We ran isotropic Eliashberg theory in r2SCAN on TaRu7 [P-6m2] and found that its T_c (iso. Eliashberg, r2SCAN) is 6.9 K.
When TiHS [No. 187] is calculated with isotropic Eliashberg theory in r2SCAN, the T_c (iso. Eliashberg, r2SCAN) is 10.8 K.
When NiPtSi2 [No. 11] is calculated with isotropic Eliashberg theory in r2SCAN, the T_c (iso. Eliashberg, r2SCAN) is 0.5 K.
We ran isotropic Eliashberg theory in r2SCAN on ThZr5Ni2 [No. 38] and found that its T_c (iso. Eliashberg, r2SCAN) is 9.6 K.
Measurements on Ti0.50Nb0.25Mo0.25 (alloy, Im-3m) find a superconducting temperature of 4.3 K (annealed 1100 C, quenched, cold drawn 99.9%; nominal composition). We ran isotropic Eliashberg theory in r2SCAN on Ti2NbMo [No. 44] and found that its T_c (iso. Eliashberg, r2SCAN) is 12.5 K.
We ran isotropic Eliashberg theory in r2SCAN on PbZr2O2 [No. 139] and found that its T_c (iso. Eliashberg, r2SCAN) is 2.9 K.